Simulation summary

| Formula | Case | Theory | Remark | Ni 2p3/2 chemical shift referenced to the substrate's own Ni 2p3/2 line [eV] |
|---|---|---|---|---|
| clean (010) face of orthorhombic NiSi (Pnma, shortest axis b) | surface Ni atom (bonded to 6 Si, and to W of the adsorbate; 1.3 Å below the adsorbate-free surface's top heavy atom) beside intact adsorbed WCl5, areal coverage of 0.89 per square nanometer | PBEsol ΔSCF on r²SCAN+rVV10 geometries | its lab check passed, but had no case like this; the thin slab distorts; the surface is metastable, as it has a lower form; at best metastable, as a reacted form is lower | -0.40 |